Crystal; Space group; System; Method; Remark; Result
monoclinic zirconia; -; chlorine at the oxygen position (Cl_O), charge +2, spin 1/2, on the O site with 3 Zr at a mean 2.09 Å, about C1 symmetry, nucleus: Zr with 7 O at 2.05 to 2.31 Å, 2.15 Å from the atom with the most spin; HSE; this charge is never the stable one; "quadrupole coupling eQVzz/h of ⁹¹Zr -17.6 MHz; field-gradient asymmetry η 0.49; net spin on the atom (in its Voronoi cell) -0.013 electrons; net s spin on the atom (in its PAW sphere) -0.002 electrons; net p spin on the atom (in its PAW sphere) -0.001 electrons; net d spin on the atom (in its PAW sphere) -0.010 electrons"
HfZrO4 (HZO); Pc; hydrogen in an interstitial position (H_i), polar orthorhombic phase, Hf and Zr in alternate (001) planes, charge 0, spin 1/2, about C1 symmetry, nucleus: Zr with 7 O at 2.05 to 2.25 Å, 3.53 Å from the atom with the most spin; HSE; "not checked against measurements; this charge is never the stable one"; "quadrupole coupling eQVzz/h of ⁹¹Zr -21.5 MHz; field-gradient asymmetry η 0.35"